{"compound": "amorphous 1:1:2 indium-gallium-zinc oxide", "system": "H atom (neighbours Zn at 1.77 Å (which has 3 O), In at 1.93 Å (4 O); nearest O at 2.65 and 2.70 Å) at an O vacancy holding one H (charge 0; as H on metal; the missing O was bonded to 2 In and 2 Zn; nearest metals In at 2.0 Å, Zn at 2.1 Å, In at 2.2 Å, Zn at 2.2 Å and Zn at 3.5 Å)", "method": "r2SCAN meta-GGA", "remark": "not checked against measurements; a learned potential made the glass; this form is never the stable one in HSE06", "¹H isotropic hyperfine parameter a [MHz]": 107, "principal ¹H hyperfine coupling constant of least magnitude [MHz]": 102, "¹H hyperfine coupling tensor principal component (intermediate in magnitude) [MHz]": 104, "principal hyperfine parameter Aii of ¹H (largest in magnitude) [MHz]": 117}
{"compound": "amorphous 1:1:4 indium-gallium-zinc oxide", "system": "H atom (neighbours Zn at 1.71 Å (which has 3 O), Zn at 1.75 Å (3 O), In at 2.30 Å (2 O); nearest O at 2.82 and 2.95 Å) at an O vacancy holding one H (charge 0; as H on metal; the missing O was bonded to 1 In and 2 Zn; nearest metals Zn at 1.8 Å, Zn at 1.9 Å, In at 2.5 Å, Zn at 2.8 Å and In at 3.0 Å)", "method": "r2SCAN meta-GGA", "remark": "not checked against measurements; a learned potential made the glass; this form is never the stable one in HSE06", "¹H isotropic hyperfine parameter a [MHz]": 96, "principal ¹H hyperfine coupling constant of least magnitude [MHz]": 93.0, "¹H hyperfine coupling tensor principal component (intermediate in magnitude) [MHz]": 93.0, "principal hyperfine parameter Aii of ¹H (largest in magnitude) [MHz]": 103}
{"compound": "gallium zinc oxide (amorphous, 5 Ga per 1 Zn)", "system": "H atom (neighbours Ga at 1.65 Å (which has 4 O), Ga at 1.95 Å (3 O); nearest O at 2.55 and 2.58 Å) at an O vacancy holding one H (charge 0; as H on metal; the missing O was bonded to 3 Ga; nearest metals Ga at 1.8 Å, Ga at 1.9 Å, Ga at 2.5 Å, Ga at 3.0 Å and Zn at 3.0 Å)", "method": "HSE06 on r2SCAN geometries", "remark": "not checked against measurements; a learned potential made the glass; this form is never the stable one in HSE06", "¹H isotropic hyperfine parameter a [MHz]": 57, "principal ¹H hyperfine coupling constant of least magnitude [MHz]": 48.4, "¹H hyperfine coupling tensor principal component (intermediate in magnitude) [MHz]": 50.1, "principal hyperfine parameter Aii of ¹H (largest in magnitude) [MHz]": 72.5}